DFT results

[RPBE//rev-vdW-DF2] reaction CHCHCHC* → C₂H₂* + CHC* on Si/Ti-terminated C54-TiSi₂(131) (axes a < b < c): activation energy from the adsorbed reactant = 2.02 eV
[rev-vdW-DF2] reaction Si2H6* → SiH3SiH2* + H* on Si-terminated PtSi(011) (axes b < a < c) precovered with 3.8 CH3 per nm², 1.58 nm² cell (remark: this method missed its lab check on clean surfaces' barriers): activation energy from the adsorbed reactant = 0.29 eV, reverse reaction barrier with respect to separately adsorbed products = 1.58 eV, transition-state energy relative to that on the clean surface, both referenced to the gas phase = -0.04 eV
[r2SCAN+rVV10//rev-vdW-DF2] reaction CH₃OH* → CH₃O* + H* on Si-terminated ZrSi₂(021) (axes c < a < b) (remark: the same calculation in rev-vdW-DF2 missed its lab check): activation energy from the adsorbed reactant = 0.42 eV, transition-state level on the energy profile, with the gas-phase reactant as zero = -0.39 eV
[optB88-vdW//rev-vdW-DF2] (CH₃)₂NNH₂(a) → N(CH₃)₂(a) + NH₂(a) on Mo(110) precovered with 2.7 × 10¹⁴ CH₂CHCH₂/cm², 1.12 nm² cell (remark: the same calculation in rev-vdW-DF2 missed its lab check on clean surfaces' barriers; the layer rearranges into a higher form than its reference, and a lower one may exist): activation energy from the adsorbed reactant = 0.27 eV, transition-state energy relative to that on the clean surface, both referenced to the gas phase = 0.69 eV
[rev-vdW-DF2] reaction N2H4* → 2 NH2* on Rh(211) precovered with 1.7 (MeCp) per nm², 1.78 nm² cell (remark: this method missed its lab check on clean surfaces' barriers; the layer has a lower arrangement that the search missed): activation energy from the adsorbed reactant = 0.44 eV, reverse reaction barrier with respect to separately adsorbed products = 2.67 eV
[optB88-vdW//rev-vdW-DF2] reaction Ru(Me-amd)2(CO)2* → Ru(Me-amd)2(CO)* + CO* on Ru(0001) precovered with 7.5 O per nm², 1.59 nm² cell, Me-amd: N,N'-dimethylacetamidinate (remark: the same calculation in rev-vdW-DF2 missed its lab check on clean surfaces' barriers; the barrier may be far too high, as the path may not begin at the reactant's lowest pose): activation energy from the adsorbed reactant = 0.79 eV, transition-state level on the energy profile, with the gas-phase reactant as zero = -2.67 eV
[rev-vdW-DF2] reaction Ru(CH3C(O)CHC(CH2)O)(acac)* → Ru(acac)* + CH3C(O)CHC(CH2)O* on Al/Ru-terminated RuAl(110), acac: acetylacetonate (remark: this method missed its lab check; DFT didn't follow the whole path): activation energy from the adsorbed reactant = 1.33 eV
[optB88-vdW//rev-vdW-DF2] reaction Ir(CH2CHCHCH2)(Cp)* → Ir(cyclo[CCHCHCHCH])(CH2CHCHCH2)* + H* on Ir(111) precovered with 5.6 NH per nm², 1.61 nm² cell (remark: the same calculation in rev-vdW-DF2 missed its lab check on clean surfaces' barriers; the layer rearranges into a lower form than its reference; the layer has a lower arrangement that the search missed; counts from the reactant's rearranged layer; the top may be too high, as its layer is in a higher form than the reactant's; the search may have missed a lower arrangement of the layer): activation energy from the adsorbed reactant = 0.78 eV
[optB88-vdW//rev-vdW-DF2] reaction ZrCpCl3* → ZrCpCl2* + Cl* on Al-terminated D023-ZrAl3(110) (remark: the same calculation in rev-vdW-DF2 missed its lab check): activation energy from the adsorbed reactant = 0.11 eV, transition-state level on the energy profile, with the gas-phase reactant as zero = -1.55 eV
[rev-vdW-DF2] reaction Ni(iPr-dad)2* → Ni(CH3CH(CH3)NCHCHNC(CH3)CH3)(iPr-dad)* + H* on Ni/Si-terminated NiSi(111) precovered with 3.9 CH3 per nm², 1.54 nm² cell, iPr-dad: 1,4-diisopropyl-1,4-diazabutadiene (remark: this method missed its lab check on clean surfaces' barriers): activation energy from the adsorbed reactant = 0.68 eV
[r2SCAN+rVV10//rev-vdW-DF2] SiH₂Cl–Cl bond-breaking step SiH₂Cl₂* → SiH₂Cl* + Cl* on Si-terminated CoSi₂(111) with 0.7 iPr-dad nm⁻² preadsorbed, 1.49 nm² cell, iPr-dad: 1,4-diisopropyl-1,4-diazabutadiene (remark: the same calculation in rev-vdW-DF2 missed its lab check on clean surfaces' barriers): activation energy from the adsorbed reactant = 0.66 eV, reverse reaction barrier with respect to separately adsorbed products = 1.72 eV, transition-state level on the energy profile, with the gas-phase reactant as zero = 0.22 eV
[optB88-vdW//rev-vdW-DF2] the reaction cyclo[CCHCHCHCH]* → cyclo[CCCHCHCH]* + H* on Al/Cu-terminated θ-CuAl2(101) (remark: the same calculation in rev-vdW-DF2 missed its lab check): activation energy from the adsorbed reactant = 1.40 eV
[optB88-vdW//rev-vdW-DF2] elementary step CO₂* → CO* + O* on the Si-terminated (210) surface of HfSi (cell with b < c < a) (remark: the same calculation in rev-vdW-DF2 missed its lab check): activation energy from the adsorbed reactant = 0.91 eV, transition-state level on the energy profile, with the gas-phase reactant as zero = -0.50 eV
[r2SCAN+rVV10//rev-vdW-DF2] the reaction AlH(CH3)2Cl* → Al(CH3)2Cl* + H* on Al/Cu-terminated η2-CuAl(001) (axes b < c < a) (remark: the same calculation in rev-vdW-DF2 missed its lab check): activation energy from the adsorbed reactant = 0.60 eV
[r2SCAN+rVV10//rev-vdW-DF2] reaction TiCpCl3* → Ti(cyclo[CCHCHCHCH])Cl3* + H* on Al-terminated γ-TiAl(110) precovered with 17.5 Al per nm², 1.37 nm² cell (remark: the same calculation in rev-vdW-DF2 missed its lab check on clean surfaces' barriers; the energy of spin polarization is rev-vdW-DF2's; an adsorbed state may be short-lived; the barrier may be too low, as DFT didn't follow the whole path; the saddle is mainly another motion than the bond's breaking; the slab's lower magnetic state isn't used): activation energy from the adsorbed reactant = 1.31 eV
[r2SCAN+rVV10//rev-vdW-DF2] reaction Hf(N(CH3)2)3(NH3)(Cp)* → Hf(N(CH3)2)3(Cp)* + NH3* on Hf/N-terminated HfN(100) (remark: the same calculation in rev-vdW-DF2 missed its lab check): activation energy from the adsorbed reactant = 0.18 eV